DFT results

At the HSE06 level, O vacancy close to the GaN(0001)/HfO₂ interface (3.9 Å into the amorphous HfO2 from interface 2, the N face, (000-1), of GaN against HfO2, at a site bonded to 4 Hf) (remark: one site in one model; this method missed its lab check) shows an isotropic Hf-177 hyperfine coupling of the atom with the most spin (charge state +1) of 93.2 MHz.
According to HSE06, O vacancy near the amorphous La₂O₃/amorphous HfO₂ interface (1.3 Å into the amorphous HfO2 from interface 1, at a site bonded to 3 Hf + 1 La) (remark: one site in one model; this method missed its lab check) has an isotropic Hf-177 hyperfine coupling of the atom with the most spin (charge state -1) of 23.9 MHz.